First-principles data

ureyite (NaCrSi2O6), neutral Na vacancy defect (Vac_Na), simulation box of 40 atoms | r²SCAN+rVV10 | total magnetic moment per cell 11 μB | maximum local spin moment 2.486 μB
Rb4IrO4 (C2/m) | r²SCAN0 | computed maximum gap around the Fermi energy 3.490 eV | computed energy gap between occupied and unoccupied states 3.490 eV | maximum local spin moment 1.483 μB
AgAuCu2F12 (C2) | DFT (LDA) (remark: doubtful: it includes the strain energy of another functional's geometry) | mixing energy relative to AgCuF6 and AuCuF6 in the P312 structure -8.110 meV atom⁻¹
La2PtSe (R-3m) | BEEF-vdW (remark: doubtful) | Fermi-surface average of vF 2.547 10⁵ m/s
Fe6Ga (R-3m) | HISS | computed electronic band gap 0.00 eV
Y2CBr2 (R-3m), sheet, 2 layers | r²SCAN+D3(BJ)-ATM | electron effective mass m* 0.37 m_0
stannite Cu2ZnSiTe4, Bi dopant on a Zn site (Bi_Zn), 1 of 4 replaced | DFT-HSE06 | computed maximum gap around the Fermi energy 0.249 eV | computed energy gap between occupied and unoccupied states 0.000 eV; vs observed: undoped Cu2ZnSiTe4 (stannite, I-42m): band gap 1.47 eV (300 K, direct)
Sr6Se2Te3S (Cm) | DFT-r2SCAN | computed electronic band gap 2.16 eV
L21 HfNi2Al, Zr dopant on a Hf site (Zr_Hf), 1 of 8 replaced | DFT-r2SCAN | unit-cell parameter a 6.047 Å | average nearest-neighbor distance at the 8-coordinate dopant site 2.635 Å | relative change in volume per atom 0.262 %
Ta2MoN3 (Pmc2_1) | PET-MAD-S 1.6 (machine-learned potential) | Hill shear modulus 146.1 GPa | Young's modulus (Voigt–Reuss–Hill average) 372.8 GPa | polycrystalline Poisson's ratio ν (Hill average) 0.276 | polycrystalline longitudinal sound velocity 6.178 km/s | S-wave velocity of the polycrystalline material 3.438 km/s | ΘD (elastic) 509.6 K
CsNaPtAs2 (C2/c), neutral As vacancy, 30-atom cell | r²SCAN+D3(BJ)-ATM | total magnetic moment per cell 1 μB | maximum local spin moment 0.148 μB
Ba3ZnInGe2 (C2/c) | SOGGA (remark: doubtful: it includes the strain energy of another functional's geometry) | mixing energy relative to Ba3Zn2Ge2 and Ba3In2Ge2 in the Immm structure 4.950 meV atom⁻¹